Computed values

The complex formed by an oxygen vacancy defect and hydrogen in an interstitial position in rutile SnO2 (P42/mnm) (charge +1, atom: Sn with 5 O at 2.03 to 2.06 Å and 1 H at 2.12 Å, 2.1 Å from the defect) was studied in r²SCAN ΔSCF (remark: such values missed their lab check, which had only other elements; the H fills the vacancy), where its ΔE_B(Sn 3d) relative to the perfect crystal equals 0.59 eV, its initial-state term of ΔE_B(Sn 3d) (defective minus perfect crystal) equals 0.74 eV and its final-state term of the Sn 3d CLS (referenced to the defect-free bulk) equals -0.15 eV.